Computed values

gaseous SiF3(OSiMe3), name: trifluoro(trimethylsiloxy)silane / G0W0@ωB97X-D3(BJ)//ωB97X-D3(BJ) / ionization energy of occupied level 7, counted from the highest, degenerate levels grouped: 15.0 eV / ionization energy of occupied level 8, counted from the highest, degenerate levels grouped: 15.0 eV / ionization energy of occupied level 9, counted from the highest, degenerate levels grouped: 15.3 eV / ionization energy of occupied level 10, counted from the highest, degenerate levels grouped: 15.5 eV / ionization energy of occupied level 11, counted from the highest, degenerate levels grouped: 16.1 eV / ionization energy of occupied level 12, counted from the highest, degenerate levels grouped: 16.8 eV
gaseous WOCl4(OH2), name: aquatetrachlorooxotungsten / G0W0@ωB97X-D3(BJ)//ωB97X-D3(BJ) (remark: not checked against measurements) / ionization energy of occupied level 7, counted from the highest, degenerate levels grouped: 13.2 eV / ionization energy of occupied level 8, counted from the highest, degenerate levels grouped: 13.9 eV / ionization energy of occupied level 9, counted from the highest, degenerate levels grouped: 14.0 eV / ionization energy of occupied level 10, counted from the highest, degenerate levels grouped: 14.7 eV / ionization energy of occupied level 11, counted from the highest, degenerate levels grouped: 14.7 eV / ionization energy of occupied level 12, counted from the highest, degenerate levels grouped: 14.9 eV
gaseous MoO2I2, name: diiododioxomolybdenum / G0W0@ωB97X-D3(BJ)//ωB97X-D3(BJ) (remark: not checked against measurements) / ionization energy of occupied level 7, counted from the highest, degenerate levels grouped: 12.3 eV / ionization energy of occupied level 8, counted from the highest, degenerate levels grouped: 13.6 eV / ionization energy of occupied level 9, counted from the highest, degenerate levels grouped: 14.0 eV / ionization energy of occupied level 10, counted from the highest, degenerate levels grouped: 14.5 eV / ionization energy of occupied level 11, counted from the highest, degenerate levels grouped: 14.9 eV / ionization energy of occupied level 12, counted from the highest, degenerate levels grouped: 15.3 eV
gaseous SnCp, name: (cyclopentadienyl)tin / G0W0@ωB97X-D3(BJ)//ωB97X-D3(BJ) (remark: not checked against measurements) / ionization energy of occupied level 7, counted from the highest, degenerate levels grouped: 13.6 eV / ionization energy of occupied level 8, counted from the highest, degenerate levels grouped: 14.6 eV / ionization energy of occupied level 9, counted from the highest, degenerate levels grouped: 15.0 eV / ionization energy of occupied level 10, counted from the highest, degenerate levels grouped: 17.4 eV / ionization energy of occupied level 11, counted from the highest, degenerate levels grouped: 17.9 eV / ionization energy of occupied level 12, counted from the highest, degenerate levels grouped: 22.4 eV
gaseous V(OMe)3, name: trimethoxovanadium / G0W0@ωB97X-D3(BJ)//ωB97X-D3(BJ) (remark: not checked against measurements) / ionization energy of occupied level 7, counted from the highest, degenerate levels grouped: 11.1 eV / ionization energy of occupied level 8, counted from the highest, degenerate levels grouped: 11.2 eV / ionization energy of occupied level 9, counted from the highest, degenerate levels grouped: 14.5 eV / ionization energy of occupied level 10, counted from the highest, degenerate levels grouped: 15.0 eV / ionization energy of occupied level 11, counted from the highest, degenerate levels grouped: 15.1 eV / ionization energy of occupied level 12, counted from the highest, degenerate levels grouped: 15.3 eV
gaseous SbI, name: antimony monoiodide / G0W0@ωB97X-D3(BJ)//ωB97X-D3(BJ) (remark: not checked against measurements) / ionization energy of occupied level 7, counted from the highest, degenerate levels grouped: 21.4 eV
gaseous PEt, name: ethylphosphorus / G0W0@ωB97X-D3(BJ)//ωB97X-D3(BJ) (remark: not checked against measurements) / ionization energy of occupied level 7, counted from the highest, degenerate levels grouped: 14.9 eV / ionization energy of occupied level 8, counted from the highest, degenerate levels grouped: 15.9 eV / ionization energy of occupied level 9, counted from the highest, degenerate levels grouped: 16.8 eV / ionization energy of occupied level 10, counted from the highest, degenerate levels grouped: 18.2 eV / ionization energy of occupied level 11, counted from the highest, degenerate levels grouped: 21.1 eV / ionization energy of occupied level 12, counted from the highest, degenerate levels grouped: 21.3 eV
gaseous PtCl(CO), name: carbonylchloroplatinum / G0W0@ωB97X-D3(BJ)//ωB97X-D3(BJ) (remark: not checked against measurements) / ionization energy of occupied level 7, counted from the highest, degenerate levels grouped: 12.6 eV / ionization energy of occupied level 8, counted from the highest, degenerate levels grouped: 17.1 eV / ionization energy of occupied level 9, counted from the highest, degenerate levels grouped: 17.8 eV / ionization energy of occupied level 10, counted from the highest, degenerate levels grouped: 20.3 eV / ionization energy of occupied level 11, counted from the highest, degenerate levels grouped: 23.9 eV / ionization energy of occupied level 12, counted from the highest, degenerate levels grouped: 36.1 eV
gaseous SeF5, name: selenium pentafluoride / G0W0@ωB97X-D3(BJ)//ωB97X-D3(BJ) (remark: not checked against measurements) / ionization energy of occupied level 7, counted from the highest, degenerate levels grouped: 17.8 eV / ionization energy of occupied level 8, counted from the highest, degenerate levels grouped: 20.0 eV / ionization energy of occupied level 9, counted from the highest, degenerate levels grouped: 20.4 eV / ionization energy of occupied level 10, counted from the highest, degenerate levels grouped: 25.4 eV / ionization energy of occupied level 11, counted from the highest, degenerate levels grouped: 25.9 eV / ionization energy of occupied level 12, counted from the highest, degenerate levels grouped: 37.4 eV
gaseous PCl2(SH), name: dichloro(sulfanyl)phosphine / G0W0@ωB97X-D3(BJ)//ωB97X-D3(BJ) / ionization energy of occupied level 7, counted from the highest, degenerate levels grouped: 14.8 eV / ionization energy of occupied level 8, counted from the highest, degenerate levels grouped: 15.5 eV / ionization energy of occupied level 9, counted from the highest, degenerate levels grouped: 19.2 eV
gaseous MoCl5(hmds), name: (bis(trimethylsilyl)amido)pentachloromolybdenum / G0W0@ωB97X-D3(BJ)//ωB97X-D3(BJ) (remark: not checked against measurements) / ionization energy of occupied level 7, counted from the highest, degenerate levels grouped: 11.3 eV / ionization energy of occupied level 8, counted from the highest, degenerate levels grouped: 11.5 eV / ionization energy of occupied level 9, counted from the highest, degenerate levels grouped: 11.7 eV / ionization energy of occupied level 10, counted from the highest, degenerate levels grouped: 12.4 eV / ionization energy of occupied level 11, counted from the highest, degenerate levels grouped: 12.5 eV / ionization energy of occupied level 12, counted from the highest, degenerate levels grouped: 13.6 eV
gaseous Nb(O)Me2, name: dimethyloxoniobium / G0W0@ωB97X-D3(BJ)//ωB97X-D3(BJ) (remark: not checked against measurements) / ionization energy of occupied level 7, counted from the highest, degenerate levels grouped: 14.0 eV / ionization energy of occupied level 8, counted from the highest, degenerate levels grouped: 14.3 eV / ionization energy of occupied level 9, counted from the highest, degenerate levels grouped: 21.8 eV / ionization energy of occupied level 10, counted from the highest, degenerate levels grouped: 26.7 eV
gaseous SiF2I, name: difluoroiodosilyl radical / G0W0@ωB97X-D3(BJ)//ωB97X-D3(BJ) (remark: not checked against measurements) / ionization energy of occupied level 7, counted from the highest, degenerate levels grouped: 16.3 eV / ionization energy of occupied level 8, counted from the highest, degenerate levels grouped: 17.0 eV / ionization energy of occupied level 9, counted from the highest, degenerate levels grouped: 17.2 eV / ionization energy of occupied level 10, counted from the highest, degenerate levels grouped: 18.0 eV / ionization energy of occupied level 11, counted from the highest, degenerate levels grouped: 19.6 eV / ionization energy of occupied level 12, counted from the highest, degenerate levels grouped: 22.1 eV
gaseous CoF2Cl, name: chlorodifluorocobalt / G0W0@ωB97X-D3(BJ)//ωB97X-D3(BJ) (remark: not checked against measurements) / ionization energy of occupied level 7, counted from the highest, degenerate levels grouped: 14.4 eV / ionization energy of occupied level 8, counted from the highest, degenerate levels grouped: 14.8 eV / ionization energy of occupied level 9, counted from the highest, degenerate levels grouped: 14.8 eV / ionization energy of occupied level 10, counted from the highest, degenerate levels grouped: 15.2 eV / ionization energy of occupied level 11, counted from the highest, degenerate levels grouped: 15.4 eV / ionization energy of occupied level 12, counted from the highest, degenerate levels grouped: 15.6 eV
gaseous Si(SiH3)Cl3, name: trichloro(silyl)silane / G0W0@ωB97X-D3(BJ)//ωB97X-D3(BJ) / ionization energy of occupied level 7, counted from the highest, degenerate levels grouped: 14.8 eV / ionization energy of occupied level 8, counted from the highest, degenerate levels grouped: 17.3 eV / ionization energy of occupied level 9, counted from the highest, degenerate levels grouped: 19.0 eV
gaseous Pd(allyl)(NH2), name: (allyl)(amido)palladium / G0W0@ωB97X-D3(BJ)//ωB97X-D3(BJ) (remark: not checked against measurements) / ionization energy of occupied level 7, counted from the highest, degenerate levels grouped: 13.1 eV / ionization energy of occupied level 8, counted from the highest, degenerate levels grouped: 13.9 eV / ionization energy of occupied level 9, counted from the highest, degenerate levels grouped: 14.3 eV / ionization energy of occupied level 10, counted from the highest, degenerate levels grouped: 15.0 eV / ionization energy of occupied level 11, counted from the highest, degenerate levels grouped: 15.4 eV / ionization energy of occupied level 12, counted from the highest, degenerate levels grouped: 17.0 eV